Computed values

Calculations on Al on a lattice site next to N on a lattice site in germanium-I (total magnetic moment 1 μB for q = -1 and 0 μB for q = -2) with DFT-r2SCAN (remark: one charge is never the lowest (negative U); the carrier changes its orbital on the way; from an extrapolated curve; such barriers missed their lab check, and real ones can be far lower) yield a classical barrier for hole capture at charge state -2 (configuration-coordinate diagram) of 0.01 eV.
With DFT-r2SCAN, we obtain for Au at the Ga position in CuAu-I ordered As<sub>2</sub>GaIn (total magnetic moment 0 μB for q = 0 and 1 μB for q = -1) (remark: the spin is unsure; such barriers missed their lab check, and real ones can be far lower) a classical electron-capture energy barrier from the crossing of the configuration-coordinate curves, initial charge 0 of 0.00 eV, a Marcus electron-capture barrier, q = 0 of 0.00 eV and an activation barrier for capture of a hole at charge -1, Marcus model of 0.10 eV.
With DFT-HSE06, we obtain for Sn on Ga's site next to a vacancy of Zn in InGaZnO4 (P2/m) (with its cations ordered, net spin 1 μB at charge 0 and 0 μB at charge -1) (remark: one charge is never the lowest (negative U); the carrier changes its orbital on the way; such barriers missed their lab check, and real ones can be far lower) a classical electron-capture energy barrier from the crossing of the configuration-coordinate curves, initial charge 0 of 0.21 eV, a Marcus electron-capture barrier, q = 0 of 0.37 eV and an activation barrier for capture of a hole at charge -1, Marcus model of 0.00 eV.
Calculations on Si on the C site next to an O interstitial defect in 4H-silicon carbide (C(k) site, total magnetization 1 μ_B (q = +1) and 0 μ_B (q = 0)) with HISS (remark: one charge is never the lowest (negative U); such barriers missed their lab check, and real ones can be far lower) yield a classical electron-capture energy barrier from the crossing of the configuration-coordinate curves, initial charge +1 of 0.64 eV, a Marcus electron-capture barrier, q = +1 of 0.62 eV and an activation barrier for capture of a hole at charge 0, Marcus model of 0.07 eV.
Calculations on Au on a lattice site next to Ga on a lattice site in diamond cubic silicon (total magnetic moment 2 μB for q = 0 and 1 μB for q = -1) with HISS (remark: the spin is unsure; from an extrapolated curve; such barriers missed their lab check, and real ones can be far lower) yield a classical electron-capture energy barrier from the crossing of the configuration-coordinate curves, initial charge 0 of 0.30 eV and a classical barrier for hole capture at charge state -1 (configuration-coordinate diagram) of 0.79 eV.
Calculations on Ge at the Ti position in anatase titanium dioxide (total magnetic moment 1 μB for q = +1 and 0 μB for q = 0) with DFT-r2SCAN (remark: one charge would lose its carrier to a band; the host also self-traps holes; from an extrapolated curve; such barriers missed their lab check, and real ones can be far lower) yield a classical barrier for hole capture at charge state 0 (configuration-coordinate diagram) of 0.17 eV and an activation barrier for capture of a hole at charge 0, Marcus model of 0.21 eV.
With DFT-r2SCAN, we obtain for Sb on La's site in hexagonal La2O3 (P-3m1) (net spin 0 μB at charge +2 and 1 μB at charge +1, in a metastable form at charge +2) (remark: one charge is never the lowest (negative U); from an extrapolated curve; such barriers missed their lab check, and real ones can be far lower) a classical electron-capture energy barrier from the crossing of the configuration-coordinate curves, initial charge +2 of 0.42 eV.
With HISS, we obtain for P on Si's site next to a vacancy of Si in zinc-blende SiGe (F-43m) (an ordered alloy, net spin 0 μB at charge +1 and 1 μB at charge 0) (remark: the same atoms are lower as another defect; the spin is unsure; a lower electronic state was found; the carrier changes its orbital on the way; from an extrapolated curve; such barriers missed their lab check, and real ones can be far lower) a classical barrier for hole capture at charge state 0 (configuration-coordinate diagram) of 0.00 eV.
Calculations on Se at the As position next to an As vacancy in zinc-blende gallium arsenide (F-43m) (N↑ − N↓ equivalent to 1 μB at q = -1 and 0 μB at q = -2, higher-lying local minimum at q = -1) with DFT-HSE06 (remark: one charge is never the lowest (negative U); the same atoms are lower as another defect; it has rearranged away from the named sites; such barriers missed their lab check, and real ones can be far lower) yield a classical electron-capture energy barrier from the crossing of the configuration-coordinate curves, initial charge -1 of 0.20 eV, a Marcus electron-capture barrier, q = -1 of 0.49 eV and an activation barrier for capture of a hole at charge -2, Marcus model of 0.30 eV.
Calculations on an O interstitial in monoclinic gallium oxide (total magnetic moment 1 μB for q = +1 and 0 μB for q = 0) with DFT-r2SCAN (remark: such barriers missed their lab check, and real ones can be far lower) yield a classical electron-capture energy barrier from the crossing of the configuration-coordinate curves, initial charge +1 of 0.14 eV.
Calculations on Mg on Cu's site in Cu2O (Pn-3m) (net spin 0 μB at charge +1 and 1 μB at charge 0) with HISS (remark: it has rearranged away from the named sites; from an extrapolated curve; such barriers missed their lab check, and real ones can be far lower) yield a classical electron-capture energy barrier from the crossing of the configuration-coordinate curves, initial charge +1 of 0.38 eV.
With HISS, we obtain for N at the S position in zinc-blende ZnS (total magnetic moment 1 μB for q = 0 and 0 μB for q = -1) (remark: one vibration describes it poorly; from an extrapolated curve; such barriers missed their lab check, and real ones can be far lower) a classical barrier for hole capture at charge state -1 (configuration-coordinate diagram) of 0.01 eV.
With DD-r²SCAN, we obtain for O at the As position in zinc-blende aluminum arsenide (F-43m) (total magnetic moment 1 μB for q = 0 and 0 μB for q = -1) (remark: one vibration describes it poorly; from an extrapolated curve; such barriers missed their lab check, and real ones can be far lower) a classical barrier for hole capture at charge state -1 (configuration-coordinate diagram) of 0.32 eV.
With DFT-HSE06, we obtain for Cu on Zn's site next to a vacancy of O in wurtzite ZnO (P63mc) (net spin 1 μB at charge +2 and 0 μB at charge +1) (remark: such barriers missed their lab check, and real ones can be far lower) a classical electron-capture energy barrier from the crossing of the configuration-coordinate curves, initial charge +2 of 0.01 eV, a Marcus electron-capture barrier, q = +2 of 0.00 eV and an activation barrier for capture of a hole at charge +1, Marcus model of 0.18 eV.
With DD-r²SCAN, we obtain for As at the N position next to B at the Ga position in hexagonal gallium nitride (total magnetic moment 1 μB for q = +1 and 0 μB for q = 0) (remark: such barriers missed their lab check, and real ones can be far lower) a classical electron-capture energy barrier from the crossing of the configuration-coordinate curves, initial charge +1 of 1.40 eV, a Marcus electron-capture barrier, q = +1 of 1.75 eV and an activation barrier for capture of a hole at charge 0, Marcus model of 0.01 eV.
Calculations on C at the O position in corundum (alumina) (total magnetic moment 0 μB for q = +4 and 1 μB for q = +3) with HISS (remark: it has rearranged away from the named sites; the same atoms are lower as another defect; an unsure charge correction; such barriers missed their lab check, and real ones can be far lower) yield a classical barrier for hole capture at charge state +3 (configuration-coordinate diagram) of 0.01 eV and an activation barrier for capture of a hole at charge +3, Marcus model of 0.00 eV.
Calculations on interstitial H next to interstitial H in β-Si3N4 (P63/m) (net spin 0 μB at charge +2 and 1 μB at charge +1) with DD-r²SCAN (remark: one charge is never the lowest (negative U); the pair isn't bound at some charges; one vibration describes it poorly; such barriers missed their lab check, and real ones can be far lower) yield a classical barrier for hole capture at charge state +1 (configuration-coordinate diagram) of 0.01 eV.
Calculations on Ag on Zr's site in monoclinic ZrO2 (P21/c) (net spin 1 μB at charge +2 and 0 μB at charge +1, in a metastable form at charge +1) with HISS (remark: the same atoms are lower as another defect; the host also self-traps holes; such barriers missed their lab check, and real ones can be far lower) yield a classical barrier for hole capture at charge state +1 (configuration-coordinate diagram) of 0.04 eV and an activation barrier for capture of a hole at charge +1, Marcus model of 0.04 eV.
Calculations on vanadium (V, which isn't a vacancy) on Ge's site in rutile GeO2 (P42/mnm) (net spin 0 μB at charge +1 and 1 μB at charge 0) with DD-r²SCAN (remark: such barriers missed their lab check, and real ones can be far lower) yield a classical electron-capture energy barrier from the crossing of the configuration-coordinate curves, initial charge +1 of 1.37 eV, a Marcus electron-capture barrier, q = +1 of 2.08 eV, a classical barrier for hole capture at charge state 0 (configuration-coordinate diagram) of 0.01 eV and an activation barrier for capture of a hole at charge 0, Marcus model of 0.00 eV.
Calculations on Sr at the Hf position next to a Li interstitial defect in baddeleyite-type hafnium oxide (total magnetic moment 0 μB for q = +1 and 1 μB for q = 0) with DFT-r2SCAN (remark: one charge is never the lowest (negative U); the carrier changes its orbital on the way; one vibration describes it poorly; from an extrapolated curve; such barriers missed their lab check, and real ones can be far lower) yield a classical electron-capture energy barrier from the crossing of the configuration-coordinate curves, initial charge +1 of 0.00 eV and a Marcus electron-capture barrier, q = +1 of 0.02 eV.
With DFT-HSE06, we obtain for C at the Al position in wurtzite aluminum nitride (P6<sub>3</sub>mc) (N↑ − N↓ equivalent to 1 μB at q = -2 and 0 μB at q = -3, higher-lying local minimum at q = -2) (remark: one charge is never the lowest (negative U); such barriers missed their lab check, and real ones can be far lower) a classical electron-capture energy barrier from the crossing of the configuration-coordinate curves, initial charge -2 of 0.00 eV and a Marcus electron-capture barrier, q = -2 of 0.00 eV.
Calculations on an oxygen divacancy in alpha-quartz silica (N↑ − N↓ equivalent to 0 μB at q = 0 and 1 μB at q = -1, higher-lying local minimum at q = 0) with DD-r²SCAN (remark: such barriers missed their lab check, and real ones can be far lower) yield a classical electron-capture energy barrier from the crossing of the configuration-coordinate curves, initial charge 0 of 0.04 eV and a Marcus electron-capture barrier, q = 0 of 0.04 eV.
Calculations on C on B's site in BN (F-43m) (net spin 1 μB at charge 0 and 0 μB at charge -1) with DFT-r2SCAN (remark: one charge is never the lowest (negative U); such barriers missed their lab check, and real ones can be far lower) yield a classical electron-capture energy barrier from the crossing of the configuration-coordinate curves, initial charge 0 of 0.19 eV.
With DFT-r2SCAN, we obtain for Fe at the Hf position in HZO (Pc) (total magnetic moment 5 μB for q = -1 and 4 μB for q = -2) (remark: the host also self-traps holes; such barriers missed their lab check, and real ones can be far lower) a classical barrier for hole capture at charge state -2 (configuration-coordinate diagram) of 1.48 eV and an activation barrier for capture of a hole at charge -2, Marcus model of 1.35 eV.
Calculations on interstitial H next to interstitial O in bixbyite In2O3 (Ia-3) (net spin 0 μB at charge +1 and 1 μB at charge 0, in a metastable form at charge +1) with DFT-r2SCAN (remark: one charge is never the lowest (negative U); one vibration describes it poorly; the host also self-traps holes; such barriers missed their lab check, and real ones can be far lower) yield a classical barrier for hole capture at charge state 0 (configuration-coordinate diagram) of 0.40 eV.
Calculations on Mn at the Ti position in antiferrodistortive strontium titanate (total magnetic moment 3 μB for q = 0 and 4 μB for q = -1) with HISS (remark: the carrier changes its orbital on the way; depends on the cell's size; may include a distortion of the host itself; from an extrapolated curve; such barriers missed their lab check, and real ones can be far lower) yield a classical electron-capture energy barrier from the crossing of the configuration-coordinate curves, initial charge 0 of 0.01 eV.